Y₂Pd₄P₃ in I4̄m2 was studied in r2SCAN meta-GGA, where its DOS at E_F equals 0.20 per eV per atom.

Within r2SCAN meta-GGA, CoPtGe₄ in R3̄m is found to have a principal EFG component V_zz at the Co site of -0.79 ×10²¹ V/m², an electric field gradient asymmetry η at the cobalt nucleus of 0.00, an abs(C_Q) for Co of 8.04 MHz and a highest-frequency Co NQR line of 1.72 MHz.

NiCo₃(PO₄)₄ in Pm was studied in r²SCAN+U, where its mean atoms-in-molecules (AIM) charge on Ni equals 1.56 e, its mean atoms-in-molecules (AIM) charge on Co equals 1.85 e, its mean atoms-in-molecules (AIM) charge on P equals 3.87 e and its mean atoms-in-molecules (AIM) charge on O equals -1.41 e.

GaAsSeS₃ in P1 was studied in r²SCAN+rVV10, where its Ga 4s PDOS per atom integrated over occupied states equals 1.0, its VBM-referenced center of mass of the occupied Ga 4s partial DOS equals -7.61 eV, its Ga 4p PDOS per atom integrated over occupied states equals 1.7, its As 4s PDOS per atom integrated over occupied states equals 1.4, its VBM-referenced center of mass of the occupied As 4s partial DOS equals -12.74 eV and its As 4p PDOS per atom integrated over occupied states equals 2.8.